DFT-LDA predicts that wurtzite AlN with B on 4.17% of the cation sites and Lu on 4.17% of the cation sites (stress-free, one quasi-random Al44B2Lu2N48 cell, uniform polarization reversal through the layered hexagonal structure) (remark: the same calculation in r2SCAN+rVV10 missed its lab check; real films switch at far lower fields) has an intrinsic switching field from the maximum slope of the energy path, forward of 28.9 MV/cm and an intrinsic switching field from the maximum slope of the energy path, backward of 29.1 MV/cm. DFT (PBEsol) gives ferroelectric orthorhombic (Pca2_1) ZrO$_2$ with 3.12% uncompensated oxygen vacancies (per O site) ((001) film, 0% biaxial strain, Zr$_{32}$O$_{62}$ supercell, uniform polarization reversal via the tetragonal phase) (remark: the same calculation in r2SCAN+rVV10 missed its lab check; real films switch at far lower fields) an intrinsic switching field from the maximum slope of the energy path, forward of 11.3 MV/cm and an intrinsic switching field from the maximum slope of the energy path, backward of 11.3 MV/cm. DFT-LDA gives Pca2₁ Hf$_{0.5}$Zr$_{0.5}$O$_2$ with 6.25% Ca on cation sites, compensated by vacancies on 3.12% of O sites ((001) epitaxial film, biaxial strain of 0%, alloy modelled by one Hf$_{15}$Zr$_{15}$Ca$_2$O$_{62}$ SQS, spatially uniform switching by oxygen transit through the metal planes, via Pbcm) (remark: the same calculation in r2SCAN+rVV10 missed its lab check; real films switch at far lower fields) an intrinsic switching field from the maximum slope of the energy path, forward of 18.8 MV/cm and an intrinsic switching field from the maximum slope of the energy path, backward of 18.9 MV/cm. r2SCAN+rVV10 gives polar orthorhombic (Pca21) ZrO$_2$ with Mg on 6.25% of the cation sites and Mo on 6.25% of the cation sites (fully relaxed, one Zr$_{28}$Mg$_2$Mo$_2$O$_{64}$ SQS, uniform shift-across (SA) switching path through Pbcm, O passing through the cation planes) (remark: this method missed its lab check; real films switch at far lower fields) an intrinsic switching field from the maximum slope of the energy path, forward of 12.9 MV/cm and an intrinsic switching field from the maximum slope of the energy path, backward of 11.9 MV/cm. DFT-LDA gives polar orthorhombic (Pca21) HfO2 with N on 3.12% of the anion sites and compensating vacancies on 1.56% of the O sites ((001) film at 0% biaxial strain, Hf32O61N2 cell, uniform polarization reversal through the tetragonal structure) (remark: the same calculation in r2SCAN+rVV10 missed its lab check; real films switch at far lower fields) an intrinsic switching field from the maximum slope of the energy path, forward of 16.3 MV/cm and an intrinsic switching field from the maximum slope of the energy path, backward of 13.1 MV/cm. DFT-LDA gives Pca2₁ HfO$_2$ with 12.5% Cr on cation sites, compensated by vacancies on 3.12% of O sites (fully relaxed, one Hf$_{28}$Cr$_4$O$_{62}$ SQS, uniform shift-across (SA) switching path through Pbcm, O passing through the cation planes) (remark: the same calculation in r2SCAN+rVV10 missed its lab check; includes an atom's hop to another site; real films switch at far lower fields) an intrinsic switching field from the maximum slope of the energy path, forward of 24.0 MV/cm and an intrinsic switching field from the maximum slope of the energy path, backward of 25.4 MV/cm. DFT (PBEsol) predicts that Pca2₁ Hf$_{0.25}$Zr$_{0.75}$O$_2$ with 6.25% La on cation sites, compensated by vacancies on 1.56% of O sites (fully relaxed, one Zr$_{23}$Hf$_7$La$_2$O$_{63}$ SQS, uniform shift-across (SA) switching path through Pbcm, O passing through the cation planes) (remark: the same calculation in r2SCAN+rVV10 missed its lab check; real films switch at far lower fields) has an intrinsic switching field from the maximum slope of the energy path, forward of 16.4 MV/cm and an intrinsic switching field from the maximum slope of the energy path, backward of 15.4 MV/cm. DFT-LDA gives polar orthorhombic (Pca21) Hf0.5Zr0.5O2 with Gd on 6.25% of the cation sites and compensating vacancies on 1.56% of the O sites ((001) film at +2% biaxial strain, one quasi-random Hf15Zr15Gd2O63 cell, uniform polarization reversal with oxygen crossing the cation planes, through Pbcm) (remark: the same calculation in r2SCAN+rVV10 missed its lab check; real films switch at far lower fields) an intrinsic switching field from the maximum slope of the energy path, forward of 16.2 MV/cm and an intrinsic switching field from the maximum slope of the energy path, backward of 15.3 MV/cm.